First-principles data

When Ge5Si3 (#160) (-1.2% axial strain in the [11-20] direction) is calculated with Tersoff (force field), the lowest optical phonon at the zone centre (negative if imaginary) is 79.43 cm⁻¹. We ran TM on Mn2OsSn (#216) and found that its calculated band gap is 0.0 eV. We ran EAM (force field) on Ti2CuAl3 (#166) (under biaxial strain of +2.25% in the (11-20) plane, other dimensions fixed) (remark: doubtful: it relaxed to a cell whose proportions differ from the given one's by over 8%) and found that its lowest optical phonon at the zone centre (negative if imaginary) is -56.90 cm⁻¹. When CaCdAsH (#186) (+0.5% axial strain in the [11-20] direction) is calculated with PBEsol (remark: doubtful), the mean electronic relative permittivity is 9.668 and the long-wavelength refractive index (mean over directions) is 3.109.